{"formula": "V2TaNb2C5", "sg": "C2/m", "case": "(1 1 0) surface, 11.6 Å slab", "xc": "r²SCAN", "nearest-neighbor distance averaged over all atoms [Å]": 2.044, "height difference between the highest and lowest nuclei in the film [Å]": 10.96, "shortest interatomic distance [Å]": 1.877}
{"formula": "NbNiAl2", "sg": "I-4m2", "case": "(1 0 0) surface, 5.7 Å slab", "xc": "r²SCAN", "nearest-neighbor distance averaged over all atoms [Å]": 2.581, "height difference between the highest and lowest nuclei in the film [Å]": 3.953, "shortest interatomic distance [Å]": 2.527}
{"formula": "Ba3RuN3", "sg": "P6_3/m", "case": "(0001) surface, 5.5 Å slab", "xc": "r²SCAN", "nearest-neighbor distance averaged over all atoms [Å]": 2.205, "height difference between the highest and lowest nuclei in the film [Å]": 2.905, "shortest interatomic distance [Å]": 1.814}
{"formula": "CaScSe2", "sg": "R-3m", "case": "(11-20) surface, 3.9 Å slab", "xc": "r²SCAN", "nearest-neighbor distance averaged over all atoms [Å]": 2.642, "height difference between the highest and lowest nuclei in the film [Å]": 2.303, "shortest interatomic distance [Å]": 2.583}
{"formula": "CoPdNi4", "sg": "P3m1", "case": "(11-20) surface, 7.6 Å slab", "xc": "GGA-PBEsol", "nearest-neighbor distance averaged over all atoms [Å]": 2.374, "height difference between the highest and lowest nuclei in the film [Å]": 6.884, "shortest interatomic distance [Å]": 2.303}
{"formula": "Sr2PdNiAs4", "sg": "Amm2", "case": "(1 1 0) surface, 7.8 Å slab", "xc": "r²SCAN", "nearest-neighbor distance averaged over all atoms [Å]": 2.565, "height difference between the highest and lowest nuclei in the film [Å]": 6.601, "shortest interatomic distance [Å]": 2.246}
{"formula": "RbCo3O6", "sg": "C2/m", "case": "(0 1 0) surface, 16.8 Å slab", "xc": "GGA-PBEsol", "nearest-neighbor distance averaged over all atoms [Å]": 1.937, "height difference between the highest and lowest nuclei in the film [Å]": 15.27, "shortest interatomic distance [Å]": 1.728}
{"formula": "HgZnO2", "sg": "R-3m", "case": "(10-10) surface, 4.6 Å film", "xc": "r²SCAN", "nearest-neighbor distance averaged over all atoms [Å]": 1.945, "height difference between the highest and lowest nuclei in the film [Å]": 4.051, "shortest interatomic distance [Å]": 1.890}
{"formula": "Ni3Cu", "sg": "R-3m", "case": "(11-20) surface, 6.2 Å slab", "xc": "GGA-PBEsol", "nearest-neighbor distance averaged over all atoms [Å]": 2.377, "height difference between the highest and lowest nuclei in the film [Å]": 4.923, "shortest interatomic distance [Å]": 2.345}
{"formula": "In2HfCl2Br4", "sg": "C2/m", "case": "(0 0 1) surface, 6.0 Å slab", "xc": "HSE", "nearest-neighbor distance averaged over all atoms [Å]": 2.694, "height difference between the highest and lowest nuclei in the film [Å]": 3.688, "shortest interatomic distance [Å]": 2.408}
{"formula": "Hf2IrSi2", "case": "film, in (100) orientation,, ca. 8 Å thick, in the ordered crystal's own setting, outermost Ir sites occupied by Ni", "xc": "GGA-PBEsol", "nearest-neighbor distance averaged over all atoms [Å]": 2.478, "separation of the outermost nuclei along the surface normal [Å]": 5.774, "first-neighbor distance from a substitutional site to the film's host atoms [Å]": 2.217}
{"formula": "ZrRhCuSi2", "sg": "I-4m2", "case": "(100) surface, 3.7 Å film", "xc": "r²SCAN", "nearest-neighbor distance averaged over all atoms [Å]": 2.345, "height difference between the highest and lowest nuclei in the film [Å]": 2.864, "shortest interatomic distance [Å]": 2.273}
{"formula": "CaAu2Si2", "sg": "I4/mmm", "case": "(1 0 0) surface, 8.6 Å slab", "xc": "r²SCAN", "nearest-neighbor distance averaged over all atoms [Å]": 2.565, "height difference between the highest and lowest nuclei in the film [Å]": 6.709, "shortest interatomic distance [Å]": 2.333}
{"formula": "NiCu5", "sg": "Amm2", "case": "(0 1 0) surface, 7.5 Å slab", "xc": "r²SCAN", "nearest-neighbor distance averaged over all atoms [Å]": 2.422, "height difference between the highest and lowest nuclei in the film [Å]": 6.145, "shortest interatomic distance [Å]": 2.327}
{"formula": "GdAg2", "sg": "I4/mmm", "case": "(1 1 0) surface, 13.0 Å slab", "xc": "GGA-PBEsol", "nearest-neighbor distance averaged over all atoms [Å]": 2.926, "height difference between the highest and lowest nuclei in the film [Å]": 10.67, "shortest interatomic distance [Å]": 2.869}
{"formula": "Al5NP3As", "sg": "Imm2", "case": "(010) surface, 5.7 Å film", "xc": "GGA-PBEsol", "nearest-neighbor distance averaged over all atoms [Å]": 2.208, "height difference between the highest and lowest nuclei in the film [Å]": 4.465, "shortest interatomic distance [Å]": 1.878}
{"formula": "Sr3Au2Sn", "sg": "P4/mmm", "case": "(101) surface, 10.8 Å film", "xc": "r²SCAN", "nearest-neighbor distance averaged over all atoms [Å]": 3.219, "height difference between the highest and lowest nuclei in the film [Å]": 9.332, "shortest interatomic distance [Å]": 3.099}
{"formula": "AlB2-type titanium diboride", "case": "(10-11) surface, 8.1 Å slab", "xc": "r²SCAN", "nearest-neighbor distance averaged over all atoms [Å]": 1.917, "height difference between the highest and lowest nuclei in the film [Å]": 6.602, "shortest interatomic distance [Å]": 1.707}
{"formula": "Hf2Zr2S5Te3", "sg": "Pm", "case": "free-standing 2D crystal, 2-layer slab", "xc": "r2SCAN+D3(BJ)", "nearest-neighbor distance averaged over all atoms [Å]": 2.630, "separation of the outermost nuclei along the surface normal [Å]": 10.41, "average spacing between adjacent layers [Å]": 6.480}
{"formula": "Ga2BAs3", "sg": "I-4m2", "case": "(1 0 0) surface, 5.6 Å slab", "xc": "r²SCAN", "nearest-neighbor distance averaged over all atoms [Å]": 2.268, "height difference between the highest and lowest nuclei in the film [Å]": 4.490, "shortest interatomic distance [Å]": 2.031}
{"formula": "Au3Sn2", "sg": "Fdd2", "case": "(0 1 0) surface, 7.0 Å slab", "xc": "r²SCAN", "nearest-neighbor distance averaged over all atoms [Å]": 2.770, "height difference between the highest and lowest nuclei in the film [Å]": 5.628, "shortest interatomic distance [Å]": 2.711}
{"formula": "RuCo4Ni", "sg": "Amm2", "case": "(1 1 0) surface, 5.3 Å slab", "xc": "r²SCAN", "nearest-neighbor distance averaged over all atoms [Å]": 2.369, "height difference between the highest and lowest nuclei in the film [Å]": 4.396, "shortest interatomic distance [Å]": 2.296}
{"formula": "GeTe (germanium(II) telluride)", "sg": "R-3m", "case": "free-standing 2D crystal, 3-layer slab", "xc": "r2SCAN+rVV10", "nearest-neighbor distance averaged over all atoms [Å]": 2.747, "separation of the outermost nuclei along the surface normal [Å]": 21.15, "average spacing between adjacent layers [Å]": 8.181}
{"formula": "BaAsF", "sg": "Cmcm", "case": "(0 0 1) surface, 6.5 Å slab", "xc": "r²SCAN", "nearest-neighbor distance averaged over all atoms [Å]": 2.489, "height difference between the highest and lowest nuclei in the film [Å]": 4.381, "shortest interatomic distance [Å]": 2.320}